SrAl₂Sb₂O₇ (R32, No. 155) / r2SCAN / compression modulus 65 GPa
Pnma CaTiO3(010) on Pnma Ba3GeO(010) / r²SCAN+rVV10 with HSE06 band edges / hole barrier from CaTiO₃ into Ba₃GeO -3.60 eV / electron barrier from Ba₃GeO into CaTiO₃ -0.256 eV
cubic SrPd₂ (111)/rhombohedral Bi₂Te₂Se (0001) interface / r²SCAN+rVV10 / shortest nearest-neighbor distance across the interface 2.49 Å / interface dipole -1.32 eV
ScAs/BP (001) Schottky junction / r2SCAN / specific interface energy γi 0.787 J m-2
tetragonal Y₂BiO₂ (001)/hexagonal Ta₂GaC (0001) interface / r²SCAN+rVV10 / work of separation per unit area 3.03 J m-2 / shortest nearest-neighbor distance across the interface 2.80 Å / Φ(Y₂BiO₂) − Φ(Ta₂GaC) 0.00823 eV
Ba2Ir3O9 (I23) / r2SCAN / highest magnetic moment on any atom 0.34 Bohr magnetons / volume magnetization μ0M 0.00 T / magnitude of the spin polarisation P at the Fermi energy 0.00 % / E(lowest non-FM order) − E(FM) -10 meV per magnetic atom
cubic NbRuSb (110) on a cubic GeTe (110) substrate / r²SCAN+rVV10 with HSE06 band edges / hole barrier from NbRuSb into GeTe -0.424 eV / electron barrier from GeTe into NbRuSb 0.287 eV
pyroxene-type BiGaO₃ (001)/orthorhombic Bi₂TeO₆ (010) interface / r²SCAN+rVV10 / work of separation per unit area 1.53 J m-2 / shortest nearest-neighbor distance across the interface 1.97 Å / interface dipole 0.334 eV
β-KBiS₂ (101̄1)/cubic Si (100) interface, coincidence cell 3 / r²SCAN+rVV10 / work of separation per unit area 1.13 J m-2 / shortest nearest-neighbor distance across the interface 2.13 Å / interface dipole -2.04 eV
fcc Pt (110)/rhombohedral RbIO₃ (112̄0) interface / r²SCAN+rVV10 (remark: this method failed a lab check: work of separation) / work of separation per unit area 0.898 J m-2
tetragonal Mo₅Si₃ (101)/cubic LaZn (111) interface / r²SCAN+rVV10 / work of separation per unit area 3.19 J m-2 / shortest nearest-neighbor distance across the interface 2.53 Å / Φ(Mo₅Si₃) − Φ(LaZn) 1.26 eV
cubic CsAu (110)/orthorhombic AgCuS (010) interface / r²SCAN+rVV10 / work of separation per unit area 0.850 J m-2 / shortest nearest-neighbor distance across the interface 2.55 Å / interface dipole -3.21 eV
SrSi/SiGe (001) Schottky junction / r2SCAN / specific interface energy γi 0.173 J m-2
film of Au (111) on AlF₃ (112̄0) / r²SCAN+rVV10 / metal–substrate distance 2.91 Å
double perovskite Ca₃WO₆ (010) on a cubic BP (110) substrate / r²SCAN+rVV10 with HSE06 band edges / hole barrier from Ca₃WO₆ into BP -3.07 eV / electron barrier from BP into Ca₃WO₆ -0.402 eV
hexagonal Ti (101̄0)/orthorhombic V₆Si₅ (110) interface, coincidence cell 2 / r²SCAN+rVV10 / work of separation per unit area 4.81 J m-2 / shortest nearest-neighbor distance across the interface 2.48 Å / Φ(Ti) − Φ(V₆Si₅) -1.00 eV
cubic CeO₂ (111)/rhombohedral Sb₂Te₃ (0001) interface / r²SCAN+rVV10 / work of separation per unit area 0.304 J m-2 / shortest nearest-neighbor distance across the interface 3.11 Å / interface dipole 0.114 eV
Fm-3m Ag(110) on Fm-3m AgCl(110), fit 4 / r²SCAN+rVV10 with HSE06 band edges (remark: this method failed a lab check: a barrier's change between two metals on one substrate) / electron injection barrier 1.02 eV / hole injection barrier 1.34 eV [measured: Ag on AgCl: Schottky barrier for electrons = 1.1 eV (single crystal, evaporated Ag contact, photoelectric threshold and Fowler analysis, internal photoemission)]
rock-salt MgSe (Fm3̄m, No. 225) / HSE06 / theoretical minimum direct band gap 3.52 eV / theoretical Eg^SOC 2.51 eV [measured: MgSe (zincblende, F-43m): band gap = 4.0 eV]
film of Sn (100) on tetragonal zirconia-type ZrO₂ (001) / r²SCAN+rVV10 (remark: this method failed a lab check: a work of adhesion's change between two substrates) / interface separation energy 0.460 J m-2 / effective work of adhesion min(W_sep, 2γ_metal) 0.459 J m-2 / equilibrium contact angle 103 °
F-43m InP(110) on Pa-3 RuS2(100), fit 2 / r²SCAN+rVV10 / work of separation per unit area 1.12 J m-2 / shortest nearest-neighbor distance across the interface 2.43 Å / interface dipole 0.0968 eV
L10 NbIr (100)/tetragonal Bi₂O₂Te (101) interface, coincidence cell 3 / r²SCAN+rVV10 (remark: this method failed a lab check: work of separation) / work of separation per unit area 2.53 J m-2
ScSi on CdTe(110) / r²SCAN with HSE06 band edges (remark: this method failed a lab check: a barrier's change between two contacts on one III–V crystal; this method failed a lab check: a barrier's change between two nitrides or other such compounds on Si or Ge) / electron injection barrier 0.189 eV / hole injection barrier 1.05 eV
Os/Ge (111) Schottky junction / r2SCAN / specific interface energy γi 1.58 J m-2